With r2SCAN on r2SCAN+rVV10 geometries, we obtain for a C atom (in C5H14AlO; bonded to H, O and 2 C) of reacted AlMe2(OiPr) (turned into C5H14AlO (with H from the slab, on O)) on TiN(111) with a complete O monolayer at the would-be N positions and 1/3 ML of H bound to O (coverage = 1.08/nm2) (remark: an idealized termination; other products may be lower; the hole is probably overscreened in this small cell) a final-state Bader charge of C, including the core-hole charge of -0.59 e and a core-hole-induced increase in the adsorbate's Bader electron count (overestimates CT) of 0.44.
Calculations on Al/V co-doped tetragonal HfO2 (P42/nmc) with 3.12% Al and 3.12% V on the cation sites (relaxed lattice parameters and positions (zero stress), one Hf30AlVO64 SQS, no configurational averaging) with r2SCAN+rVV10 (remark: not checked against measurements; the tetragonal cell is distorted, and is tetragonal only on average) yield an average high-frequency dielectric constant ε∞ of 4.78.
Calculations on a peroxide defect formed by hole self-trapping (charge state +2) in amorphous In-Ga-Zn-O (In:Ga:Zn = 1:1:2) (no more than a few Å from an O site at the VB top that originally had Zn–O bonds of 1.82 and 1.91 Å and one In–O bond of 2.14 Å, Fermi level at Ec, defect-free film taken as zero) with r²SCAN (remark: a learned potential made the glass; not checked against measurements, and a related check on crystals missed; one site in one model; the holes would rather be in the valence band) yield a formation energy in charge state +2 of 3.15 eV.
With r2SCAN molecular dynamics, we obtain for the silicon recoil atom in SiGe (space group #216) (22.6 eV transferred to an atom coordinated to 4 Ge, single event, 144 atoms per cell, 0 K, initial momentum along [1 1 0.17], 28° off the direction to a bonded atom, Si lying 3.9 Å downrange at a lateral offset of 0.5 Å) a number of germanium vacancies remaining of 0.00, a number of silicon vacancies remaining of 0.00, a number of surviving interstitials, off-site atoms and antisites of 4, a number of atoms relocated to another lattice site of their own species of 0.00 and a final displacement of the primary knock-on atom of 4.4 Å.